First-principles data

crystal	symmetry	case	theory	remark	⁶⁷Zn Fermi contact parameter a [MHz]	⁶⁷Zn anisotropic hyperfine constant b (A∥ = a + 2b) [MHz]
wurtzite ZnO	P63mc	Mn on Zn's site, charge +2, spin 3/2, about Cs symmetry, nucleus: Zn with 4 O at 1.93 to 2.15 Å, 3.27 Å from the atom with the most spin	PBEsol on HSE06 geometries	the isotropic part lacks core polarization	2.10	0.24